Calculated properties

Calculations on SrTiPt2Al (I-4m2) with DFT-r2SCAN yield a product of resistivity and electron mean free path along the c direction of 34.46 10⁻¹⁶ Ω m².

With DFT-r2SCAN, we obtain for Sc5Te (P4/mmm) a product of resistivity and electron mean free path along the c direction of 24.68 10⁻¹⁶ Ω m².

With DFT-r2SCAN, we obtain for NiCuAs (nickel copper arsenide) (P4/nmm) (fixed NiZnAs cell) a product of resistivity and electron mean free path along the c direction of 9.219 10⁻¹⁶ Ω m².

Calculations on BaCuGe3 (barium copper germanide) (I4mm) with DFT-r2SCAN yield a product of resistivity and electron mean free path along the c direction of 86.29 10⁻¹⁶ Ω m².

Calculations on CaSc2Pt3 (P4/mmm) with DFT-r2SCAN yield a product of resistivity and electron mean free path along the c direction of 10.26 10⁻¹⁶ Ω m².

Calculations on CaAl4 (I4/mmm) with DFT-PBEsol yield a product of resistivity and electron mean free path along the c direction of 27.69 10⁻¹⁶ Ω m².

With DFT-PBEsol, we obtain for Hf2TiCN2 (I4/mmm) (fixed Hf2ZrCN2 cell) a product of resistivity and electron mean free path along the c direction of 21.62 10⁻¹⁶ Ω m².

With DFT-r2SCAN, we obtain for SrZnSi (strontium zinc silicide) (P6_3/mmc) (fixed BaZnSi cell) a product of resistivity and electron mean free path along the c direction of 108.2 10⁻¹⁶ Ω m².

Calculations on CaLa2Ru (P4/mmm) with DFT-r2SCAN yield a product of resistivity and electron mean free path along the c direction of 29.93 10⁻¹⁶ Ω m².

With DFT-PBEsol, we obtain for VTiSi (vanadium titanium silicide) (P4/nmm) (fixed ZrTiSi cell) a product of resistivity and electron mean free path along the c direction of 20.35 10⁻¹⁶ Ω m².

With DFT-r2SCAN, we obtain for the Ag-Hf-Zn compound AgHfZn4 (P6/mmm) (fixed MgHfZn4 cell) a product of resistivity and electron mean free path along the c direction of 9.194 10⁻¹⁶ Ω m².

Calculations on the Sr-Zn-Ga compound SrZnGa (P6_3/mmc) with DFT-r2SCAN yield a product of resistivity and electron mean free path along the c direction of 10.11 10⁻¹⁶ Ω m².

With DFT-r2SCAN, we obtain for BaScCu2Ge2 (barium scandium copper germanide) (P-3m1) a product of resistivity and electron mean free path along the c direction of 33.73 10⁻¹⁶ Ω m².

Calculations on the Ti-W-Ni compound Ti3WNi2 (P4/mmm) with DFT-r2SCAN yield a product of resistivity and electron mean free path along the c direction of 13.84 10⁻¹⁶ Ω m².

With DFT-r2SCAN, we obtain for TiPtIn (P63/mmc) a product of resistivity and electron mean free path along the c direction of 5.227 10⁻¹⁶ Ω m².

With DFT-PBEsol, we obtain for TaIrGe (tantalum iridium germanide) (P-6m2) a product of resistivity and electron mean free path along the c direction of 20.23 10⁻¹⁶ Ω m².

Calculations on Hf2ZrCN2 (I4mm) with DFT-r2SCAN yield a product of resistivity and electron mean free path along the c direction of 17.80 10⁻¹⁶ Ω m².

With DFT-PBEsol, we obtain for Ta2Mo2GeSi (P4mm) a product of resistivity and electron mean free path along the c direction of 22.98 10⁻¹⁶ Ω m².

Calculations on the Ti-Ir-Rh compound Ti4IrRh (P4/mmm) with DFT-r2SCAN yield a product of resistivity and electron mean free path along the c direction of 24.28 10⁻¹⁶ Ω m².

Calculations on Ru3Ge2 (ruthenium germanide) (P-3m1) with DFT-PBEsol yield a product of resistivity and electron mean free path along the c direction of 7.245 10⁻¹⁶ Ω m².

Calculations on the W-Ta-Mo compound W2TaMo3 (P4mm) (fixed Ti2TaMo3 cell) with DFT-PBEsol yield a product of resistivity and electron mean free path along the c direction of 8.210 10⁻¹⁶ Ω m².

With DFT-PBEsol, we obtain for the Nb-Al compound NbAl4 (R-3m) a product of resistivity and electron mean free path along the c direction of 9.993 10⁻¹⁶ Ω m².

Calculations on the Y-Cu-Zn compound Y2Cu3Zn (R-3m) (fixed Y2Ir3Zn cell) with DFT-PBEsol yield a product of resistivity and electron mean free path along the c direction of 10.02 10⁻¹⁶ Ω m².

Calculations on the Hf-Zr-Zn compound HfZr3Zn2 (P4mm) with DFT-r2SCAN yield a product of resistivity and electron mean free path along the c direction of 23.28 10⁻¹⁶ Ω m².

Calculations on Ba3Sr (P-6m2) with DFT-r2SCAN yield a product of resistivity and electron mean free path along the c direction of 33.01 10⁻¹⁶ Ω m².

With DFT-r2SCAN, we obtain for Ta2MoC2Si (I4mm) a product of resistivity and electron mean free path along the c direction of 69.47 10⁻¹⁶ Ω m².

With DFT-r2SCAN, we obtain for the Ir-Ni-Sn compound IrNiSn4 (P4/mmm) (fixed CoNiSn4 cell) a product of resistivity and electron mean free path along the c direction of 21.72 10⁻¹⁶ Ω m².

Calculations on Y3Ru2Cu (P4/mmm) with DFT-PBEsol yield a product of resistivity and electron mean free path along the c direction of 11.62 10⁻¹⁶ Ω m², a Hill-averaged Poisson ratio of 0.310, a longitudinal acoustic velocity (polycrystalline average) of 4.595 km s⁻¹, a S-wave velocity of the polycrystalline material of 2.413 km s⁻¹ and a Debye temperature from elastic wave velocities of 299.1 K.

Calculations on the Y-Au-Zn compound YAu2Zn3 (P6/mmm) with DFT-r2SCAN yield a product of resistivity and electron mean free path along the c direction of 12.47 10⁻¹⁶ Ω m².

Calculations on GaAg3 (P-6m2) (on the lattice of AuAg3) with DFT-PBEsol yield a product of resistivity and electron mean free path along the c direction of 11.58 10⁻¹⁶ Ω m².

With DFT-r2SCAN, we obtain for the Mo-Au-Cu compound MoAu2Cu (P4mm) a product of resistivity and electron mean free path along the c direction of 20.52 10⁻¹⁶ Ω m².

With DFT-r2SCAN, we obtain for the La-Pd-Au compound LaPd3Au2 (P6/mmm) a product of resistivity and electron mean free path along the c direction of 10.74 10⁻¹⁶ Ω m².